DFT results

SCAN+rVV10 predicts that Li2HgSiSe4 (Ama2) (remark: doubtful) has a hole effective mass m_h* harmonically averaged over directions of 0.383 m_e.
r2SCAN+D3(BJ) gives C54H58Si2 (P-1) a hole effective mass m_h* harmonically averaged over directions of 1.618 m_e.
rSCAN gives AgF₂H (R-3m, No. 166) (remark: doubtful) a hole effective mass m_h* harmonically averaged over directions of 5.877 m_e.
DFT (PBEsol) gives Cd₂SnZn₂Te₅ (Cc, No. 9) a hole effective mass m_h* harmonically averaged over directions of 0.569 m_e.
DFT (PBEsol) gives BaSrSe₂O₈ (P-3m1, No. 164) (remark: doubtful) a hole effective mass m_h* harmonically averaged over directions of 2.874 m_e.
HISS predicts that Sr₂Lu₂O₅ (P4/mmm, No. 123) (remark: doubtful) has a hole effective mass m_h* harmonically averaged over directions of 1.300 m_e.
DFT-LDA predicts that C₁₂H₉NOS₂ (P2₁/c, No. 14) (P = 1 GPa) has a hole effective mass m_h* harmonically averaged over directions of 1.745 m_e.
r2SCAN+D3(BJ) gives CF₅NS₂ (P-1, No. 2) (remark: doubtful) a hole effective mass m_h* harmonically averaged over directions of 5.036 m_e.
r2SCAN+D3(BJ)-ATM predicts that C₇H₆BrN₃O₄S₂ (P1, No. 1) (remark: doubtful) has a hole effective mass m_h* harmonically averaged over directions of 4.812 m_e.
MGGAC gives Rb₂BaCd₂Se₄ (C2/m, No. 12) (remark: doubtful) a hole effective mass m_h* harmonically averaged over directions of 1.087 m_e.
rVV10 gives C₁₈H₁₆N₂O₄ (P-1, No. 2) (P = 4.5 GPa) (remark: doubtful) a hole effective mass m_h* harmonically averaged over directions of 3.837 m_e.
HSE06+D3(BJ) gives LiCaCl₃ (Cmc2₁, No. 36) (remark: doubtful) a hole effective mass m_h* harmonically averaged over directions of 2.465 m_e.
AM05 predicts that Y₂C₃N₆ (C2/m, No. 12) (remark: doubtful) has a hole effective mass m_h* harmonically averaged over directions of 1.512 m_e.
DFT (PBEsol) gives CsInMo₂O₈ (P-3m1, No. 164) ([11-20] axis strained uniaxially by +2.4%) (remark: doubtful) a hole effective mass m_h* harmonically averaged over directions of 3.656 m_e.
r2SCAN meta-GGA predicts that NaInSnTe₄ (I-4, No. 82) has a hole effective mass m_h* harmonically averaged over directions of 1.030 m_e.
HLE16 gives Tl₂SCl₄Br₂ (I4/mmm, No. 139) (in the Cs₂SCl₄Br₂ lattice) a hole effective mass m_h* harmonically averaged over directions of 2.911 m_e.